Calculated properties

Formula, Functional, VBM of the film relative to the substrate [eV], CBM of the film relative to the substrate [eV]
hexagonal CdS(10-10) grown on HfSiO4(100), r²SCAN+rVV10 with HSE06 band edges, 3.05, -2.05
MgO(100) grown on CuAlS2(110), r²SCAN+rVV10 with HSE06 band edges, -1.18, 2.38
SrWO4(101) grown on Bi2O2Se(112), r²SCAN+rVV10 with HSE06 band edges, -2.45, 2.55
cubic CuI(110) grown on Ba4Ta2O9(10-10), r²SCAN+rVV10 with HSE06 band edges, 0.953, -2.09
"NaMgF3(010) grown on TiO2(101) (I4_1/amd), fit 3", r²SCAN+rVV10 with HSE06 band edges, -2.23, 3.79
F-43m ZnSe(110) on Cc Ga2Se3(010), r²SCAN+rVV10 with HSE06 band edges, 0.0929, 0.379
Sr3Ti2O7(001) grown on Cs2HgO2(001), r²SCAN+rVV10 with HSE06 band edges, -0.292, -0.247
"CdF2(110) grown on SnO2(110), fit 3", r²SCAN+rVV10 with HSE06 band edges, -2.34, 0.0293
P42/mnm MgF2(101) on Pnma BaI2(001), r²SCAN+rVV10 with HSE06 band edges, -4.80, 0.939
LiI(100) grown on CaMg2As2(10-11), r²SCAN+rVV10 with HSE06 band edges, -2.31, 0.807
R-3m CaCN2(11-20) on Cc Ga2Se3(010), r²SCAN+rVV10 with HSE06 band edges, -0.734, 2.06
hexagonal BN(0001) grown on Bi2Te2Se(0001), r²SCAN+rVV10 with HSE06 band edges, -1.38, 3.84
P41212 SiO2(100) on P-4m2 AlInP2(100) [zincblende (110)], r²SCAN+rVV10 with HSE06 band edges, -3.69, 1.68
"Fd-3m MgAl2O4(100) on Fd-3m ZnAl2O4(100), fit 2", r²SCAN+rVV10 with HSE06 band edges, -0.502, 0.729
"YOF(01-12) grown on Al4C3(0001), fit 2", r²SCAN+rVV10 with HSE06 band edges, -3.61, 0.903
ZnGeAs2(110) grown on Ge(110), r²SCAN+rVV10 with HSE06 band edges, -0.467, -0.117
P21/m Zn3Mo2O9(001) on P-31m PbSb2O6(10-11), r²SCAN+rVV10 with HSE06 band edges, -0.202, 0.988
"SrCl2(111) grown on GeSb2Te4(0001), fit 2", r²SCAN+rVV10 with HSE06 band edges, -3.44, 2.98
RbO(001) grown on MgSc2S4(110), r²SCAN+rVV10 with HSE06 band edges, 1.76, 2.65
Fm-3m LiF(100) on Pm-3m LaAlO3(110), r²SCAN+rVV10 with HSE06 band edges, -2.71, 4.27
P63mc GaN(10-10) on R-3m B6As(01-12), r²SCAN+rVV10 with HSE06 band edges, -0.335, -0.527
"BaO(100) grown on CaF2(110), fit 2", r²SCAN+rVV10 with HSE06 band edges, 4.28, -1.99
Cmce P(010) on P4mm BaTiO3(110), r²SCAN+rVV10 with HSE06 band edges, 3.25, 0.361
Pn-3m Cu2O(110) on F-43m BN(110), r²SCAN+rVV10 with HSE06 band edges, 1.77, -2.07
"CdCl2(0001) grown on Sr2NI(11-20), fit 2", r²SCAN+rVV10 with HSE06 band edges, -3.94, -1.88
InTaO4(010) grown on Te2O5(001), r²SCAN+rVV10 with HSE06 band edges, 0.0778, 2.10
CaS(100) grown on cubic CdS(110), r²SCAN+rVV10 with HSE06 band edges, -0.379, 0.907
MgO(100) grown on Pb2OClF(010), r²SCAN+rVV10 with HSE06 band edges, 0.916, 4.27
MgF2(110) grown on ZrSiO4(100), r²SCAN+rVV10 with HSE06 band edges, -1.63, 1.51
Li2Se(111) grown on SrSe(100), r²SCAN+rVV10 with HSE06 band edges, -0.224, 0.513
FeSi(110) grown on GaSb(110), r²SCAN+rVV10 with HSE06 band edges, -0.328, 0.514
P42/mnm NiF2(100) on P41212 TeO2(101), r²SCAN+rVV10 with HSE06 band edges, -1.16, 0.699